DFT results

In3GaAs4 (P-43m), neutral In on the As site, 32-atom cell, chemical potentials of the pure elements; MACE-MPA-0 (machine-learned potential); formation energy E_f: 1.5 eV
wurtzite SiC(10-10) surface, H-terminated 5.3 Å slab; PBEsol; ionization potential: 5.0 eV
orthorhombic NiGe(010) surface (Pnma), 7.0-Å-thick slab; PBEsol; DOS within ~0.4 eV of E_F: 0.550 states/eV per atom
corundum-type In2O3 (R-3c), (0001) surface, 4.9 Å film; HSE06@PBE; electron affinity χ: 4.1 eV; vs experiment: In2O3 (Ia-3): electron affinity 4.5 eV
Sn2GeSiO8 (C2/m); r²SCAN (remark: doubtful: it includes the strain energy of another functional's geometry); E_form: -2.0 eV/atom
NaAu2 (I4_1/amd), -0.5% biaxial strain in the (001) plane; PBE+D4; DOS within ~0.4 eV of E_F: 0.271 states/eV per atom
SnO2(0001) surface (P3_221), 6.3-Å-thick slab; PBEsol; electron affinity χ: 6.4 eV; vs experiment: SnO2 (P42/mnm): electron affinity 4.8 eV
TaMo4(110) surface (I4/m), 9.9-Å-thick slab; rev-vdW-DF2; vacuum work function: 4.1 eV
Sn3GeO8 (Immm), substitutional In on the Sn site (site 1 of 2), substituted fraction x = 1/6; PBEsol (remark: doubtful); total spin magnetic moment of the cell: 0.141 Bohr magnetons; maximum spin magnetic moment on a single atom: 0.016 Bohr magnetons
GaInSb2 (P3m1), (11-20) surface, 9.1 Å film; HSEsol; ionization potential: 5.2 eV
Co2B, (101) slab, t ≈ 8 Å, outermost B atoms replaced with C; WC; theoretical band gap: 0.0 eV
lautite (CuAsS), substitutional Li on the Cu site, substituted fraction x = 1/8; PBE; a-axis length: 11.46 Å; lattice parameter b: 3.835 Å; lattice constant c: 5.495 Å; mean dopant–neighbour distance over the 4 closest atoms: 2.446 Å; change in cell volume per atom: 1.120 %